First-principles data

## β-Si$_{3}$N$_{4}$, Ag interstitial
DD-RSH-CAM results
nearest-neighbour Ag–N distance, charge state +1: 2.39 Å
nearest-neighbour Ag–N distance, charge state 0: 2.53 Å
nearest-neighbour Ag–N distance, charge state -1: 2.60 Å
nearest-neighbour Ag–N distance, charge state -3: 2.54 Å